Relaxed structures from a DFT study of interstitial H in amorphous In-Ga-Zn oxide (In:Ga:Zn = 5:1:6)

They can include metastable forms and reference structures, such as a clean host or a free molecule. Learned potentials proposed many of the starting structures, and made any amorphous part.

A periodic cell (Ga6HIn30O90Zn36, charge +1), relaxed in HSE06:
163
Lattice="12.7285 0 0 0 12.7285 0 0 0 12.7285" pbc="T T T"
O 4.433 3.09 0.015
O 8.031 2.946 0.067
O 7.332 12.595 0.117
O 5.235 7.215 0.195
In 4.879 5.118 0.326
O 0.123 5.398 0.327
Ga 12.459 7.233 0.258
O 11.609 2.384 0.419
Zn 11.232 4.337 0.428
O 8.3 5.867 0.374
In 7.02 10.45 0.434
H 3.974 2.654 0.744
Zn 9.209 7.419 1.01
O 11.907 9.981 1.018
O 2.775 5.589 1.12
O 3.305 9.029 1.067
O 8.984 10.511 1.353
In 10.742 11.706 1.432
Zn 1.385 12.136 1.457
O 9.73 0.846 1.559
O 2.529 0.994 1.618
O 5.775 1.431 1.845
In 8.233 4.313 1.804
Zn 5.101 8.437 1.75
O 0.498 7.701 1.895
In 7.755 0.72 2.138
O 10.279 4.047 2.089
O 6.025 4.639 2.08
O 12.387 0.146 2.22
Zn 4.226 0.377 2.206
O 6.073 10.014 2.193
In 1.04 5.566 2.315
Zn 1.878 8.999 2.368
In 11.283 2.096 2.513
O 10.031 7.942 2.69
Zn 11.787 8.931 2.775
O 0.321 3.396 2.886
Zn 8.962 9.623 3.048
O 1.525 10.85 2.976
O 7.867 2.674 3.117
In 1.884 2.093 3.276
O 5.201 7.271 3.32
In 5.741 2.911 3.457
O 8.133 5.795 3.467
Ga 6.31 5.86 3.493
O 10.657 10.838 3.626
O 3.661 3.055 3.668
O 12.121 6.111 3.696
O 7.795 12.168 3.688
O 4.484 12.108 3.82
Zn 12.723 11.96 3.982
In 10.079 6.293 4.106
O 1.864 5.639 4.215
O 2.417 8.506 4.24
In 6.363 10.71 4.189
O 10.509 1.423 4.385
In 2.995 10.795 4.441
Zn 9.542 12.452 4.427
O 1.538 0.468 4.548
Zn 9.223 2.945 4.512
Ga 4.097 7.858 4.665
O 8.021 9.447 4.696
O 5.559 4.733 4.794
Zn 0.776 7.274 4.8
In 12.638 4.423 4.878
O 12.479 8.973 4.858
O 4.717 9.567 5.008
O 5.99 1.734 5.135
O 10.582 4.355 5.139
In 3.284 4.519 5.132
O 1.43 3.101 5.463
Zn 4.825 0.327 5.555
In 10.623 9.908 5.603
O 10.057 7.69 5.802
O 12.251 11.562 5.879
O 4.051 6.618 6.01
Ga 1.611 1.367 6.135
O 8.28 3.433 6.138
Zn 8.154 8.261 6.219
O 6.001 11.575 6.206
O 9.585 11.717 6.283
O 0.208 6.013 6.443
Ga 6.998 2.243 6.541
In 0.752 10.016 6.532
O 2.65 11.028 6.508
O 3.387 1.096 6.789
In 5.794 5.277 6.783
Zn 10.046 3.677 6.948
Zn 4.782 10.254 6.987
In 11.184 0.277 7.111
O 7.411 6.637 7.081
O 3.187 4.344 7.233
In 11.418 7.129 7.349
In 7.757 11.566 7.391
O 0.421 1.096 7.479
Zn 3.148 7.566 7.497
O 7.594 0.886 7.634
O 5.856 3.288 7.563
O 11.508 9.293 7.562
Zn 1.389 5.091 7.681
O 1.507 8.603 7.722
O 7.873 9.527 7.705
Zn 4.019 2.637 7.766
O 10.361 2.028 7.933
O 10.334 5.343 8.003
O 4.64 8.667 8
Zn 3.167 12.271 8.074
Zn 6.256 7.665 8.369
Zn 8.421 5.655 8.483
O 5.5 5.828 8.746
O 0.425 3.898 8.937
O 2.226 6.442 8.897
O 4.652 11.321 8.892
O 10.97 11.88 8.86
In 8.603 1.839 9.171
Ga 11.3 10.135 9.219
In 0.881 1.946 9.343
O 8.103 3.87 9.367
In 3.733 5.181 9.492
O 11.951 6.997 9.492
O 2.403 0.492 9.587
O 4.096 3.137 9.667
Zn 6.117 3.515 9.664
In 11.537 4.886 9.659
Zn 8.065 9.587 9.672
In 1.257 8.2 9.751
O 7.663 11.553 9.818
Zn 4.744 9.477 9.875
O 6.491 8.5 10.094
O 9.961 9.331 10.206
O 0.218 10.155 10.191
O 6.68 1.629 10.343
O 8.607 6.495 10.268
In 5.727 12.288 10.389
Zn 10.27 7.42 10.56
Zn 1.353 11.934 10.625
Zn 11.081 12.701 10.585
O 0.062 0.713 10.837
O 9.586 1.199 10.846
O 3.115 8.929 10.779
Zn 3.426 1.902 11.055
O 10.52 4.392 11.327
In 8.405 4.577 11.365
O 6.266 4.972 11.39
O 3.336 5.643 11.425
Zn 8.619 12.273 11.39
O 1.737 2.867 11.461
In 6.929 7.129 11.597
O 4.556 0.56 11.775
O 5.387 10.577 11.766
O 0.974 7.971 11.871
O 10.366 11.55 11.999
Zn 0.361 9.908 12.241
Zn 1.93 4.586 12.302
Zn 3.546 10.415 12.312
In 6.197 1.765 12.423
Zn 0.438 1.858 12.358
In 3.083 7.49 12.372
Zn 9.965 9.628 12.353
O 1.782 11.282 12.429
O 10.777 7.656 12.458
O 8.062 8.67 12.53
Zn 9.753 1.937 12.608
